Simulation summary

ZrO2(001) (P4_2/nmc)/Cu2ZnGeSe4(001) (I-42m) heterointerface; r2SCAN+rVV10 with HSE06 band edges; E_v(ZrO2) - E_v(Cu2ZnGeSe4) -4.30 eV; E_c(ZrO2) - E_c(Cu2ZnGeSe4) 0.60 eV